First-principles data

## CaPt2GeSi (P4/nmm), (100) surface, 8.5 Å film
vdW-DF3-opt2 results
workfunction: 4.40 eV

## Sc$_2$CuGa$_3$ (#156), (11-20) face, 10.5 Å thick layer
HISS results
workfunction: 4.31 eV

## CuAu$_2$Te$_4$ (#12), (001) face, 12.1 Å thick layer
AM05 results
workfunction: 4.61 eV

## Sc$_4$Ni$_5$Zn (#123), (110) face, 4.4 Å thick layer
HSEsol results
workfunction: 3.52 eV

## Mg3ZnIn (C2/m), (110) surface, 8.1 Å film
SCAN+rVV10 results
workfunction: 3.61 eV

## RhAuIn$_4$ (#123), (101) face, 11.1 Å thick layer
r2SCAN meta-GGA results
workfunction: 4.09 eV

## rocksaline MgMoN$_2$, (11-20) face, 4.3 Å thick layer
DFT (PBEsol) results
workfunction: 3.86 eV

## V$_4$ZnGeC$_2$ (#187), (11-20) face, 4.4 Å thick layer
r2SCAN meta-GGA results
workfunction: 4.06 eV

## Fe$_4$Ni$_5$ (#71), (010) face, 17.6 Å thick layer
DFT (PBEsol) results
remark: doubtful: a label or description may not fit the structure that was computed
workfunction: 4.31 eV

## Co$_2$PtNi$_3$Al$_6$ (#10), (100) face, 12.2 Å thick layer
AM05 results
remark: doubtful
workfunction: 4.63 eV

## Mg$_3$PdCu (#63), (100) face, 8.9 Å thick layer
rev-vdW-DF2 results
workfunction: 4.02 eV

## HfMoGe (#62), (100) face, 7.0 Å thick layer
r2SCAN meta-GGA results
workfunction: 3.13 eV

## hcp Ag, (10-11) face, 10.9 Å thick layer
BLYP results
workfunction: 3.92 eV
experiment: Ag (fcc (A1), Fm-3m): work function = 4.5 eV

## RhAg8 (I4/mmm), (110) surface, 12.0 Å film
DFT (PBEsol) results
workfunction: 4.45 eV

## CoAg3Al3 (R3m), (11-20) surface, 4.3 Å film
r2SCAN meta-GGA results
workfunction: 4.36 eV

## Ta$_2$Nb$_2$CN (#156), (11-20) face, 4.7 Å thick layer
HSE06 hybrid DFT results
workfunction: 3.46 eV

## SnAsSe$_3$ (#160), nanosheet, 1 monolayer
r2SCAN+D3(BJ) results
workfunction: 5.12 eV

## Co3Ga4 (R-3m), (0001) surface, 6.4 Å film
DFT-LDA results
workfunction: 4.77 eV

## CrIr$_2$ (#63), (001) face, 6.4 Å thick layer
HSE12 results
workfunction: 5.35 eV

## CaLaIrCu (Amm2), (010) surface, 10.1 Å film
HSE06 hybrid DFT results
workfunction: 3.23 eV

## La$_5$Cu$_4$Zn (#123), (101) face, 3.5 Å thick layer
r2SCAN+rVV10 results
workfunction: 2.83 eV

## Pt4CuSn (C2/m), (100) surface, 6.6 Å film
r2SCAN meta-GGA results
workfunction: 5.12 eV

## La$_2$RhAs$_2$ (#194), (11-20) face, 8.5 Å thick layer
DFT (PBEsol) results
workfunction: 3.65 eV

## Mn$_4$ZnGaC$_2$ (#187), (11-20) face, 5.7 Å thick layer
DFT (PBEsol) results
workfunction: 4.23 eV

## ScHCl (#166), nanosheet, number of layers: 3
vdW-DF-C09 results
workfunction: 3.89 eV

## CaTiIr$_2$Ge (#119), (100) face, 4.0 Å thick layer
mBEEF results
workfunction: 3.59 eV

## AgAuCl$_4$, Hg$_\text{Ag}$ in a sheet, on 1 of 6 sublattice sites
GAM results
workfunction: 5.98 eV

## Co2NiGa3 (P4/mmm), (110) surface, 7.9 Å film
r2SCAN+rVV10 results
workfunction: 4.80 eV

## La$_3$CoBi (#140), (100) face, 7.4 Å thick layer
HSE06 hybrid DFT results
workfunction: 2.20 eV

## HfTi3Cu2 (P4mm), (110) surface, 4.2 Å film
r2SCAN+SOC results
workfunction: 4.04 eV

## Fe$_2$Rh$_3$Cu (#164), (10-10) face, 3.6 Å thick layer
HSE06 hybrid DFT results
workfunction: 4.20 eV

## RhTeS$_2$ (#166), (11-20) face, 8.8 Å thick layer
HSE06 hybrid DFT results
workfunction: 4.83 eV